Simulation summary

ordered SnSe1.5S0.5 [No. 166] by r2SCAN+rVV10 -> nearest neighbours (Sn–S) 2.60 Å, nearest neighbours (Sn–Se) 2.69 Å
RuGa3 [No. 136], Ru-site vacancy, at the allowed chemical potentials that minimize its formation energy by r2SCAN with HSE06 band edges (remark: further charges may be stable) -> formation energy with Fermi level in mid gap 1.88 eV
Ca2GeO4(100) [No. 62], terminated by Ca over 2 O, from the bulk band edges by HSE06 hybrid DFT -> electron affinity 0.18 eV
CrH2(100) [No. 139], terminated by half a plane of CrH2 over CrH2 by r2SCAN meta-GGA -> surface energy 0.89 J/m2
Cu2MgO4 [I41/a], Li on Mg's site by HSE06 hybrid DFT (remark: further charges may be stable) -> transition level above valence band (+1/-1) 0.69 eV, transition level below conduction band (+1/-1) 1.43 eV
CeB2O4Cl(010) [No. 2], terminated by Cl over Ce, O and O, from the bulk band edges by HSE06 hybrid DFT -> electron affinity 2.44 eV
BiZr2Se6 [C2/m] by r2SCAN+rVV10 -> layer thickness between outermost nuclei 3.27 Å, layer strain when freed -0.8 %, layer spacing in the crystal 6.12 Å, shortest contact between layers 3.13 Å
Si2N2O [Cmc21], F on O's site next to N on O's site by HSE06 hybrid DFT (remark: the host may rearrange around F_O(0)) -> binding energy (positive if they attract) (between neutral defects) 3.07 eV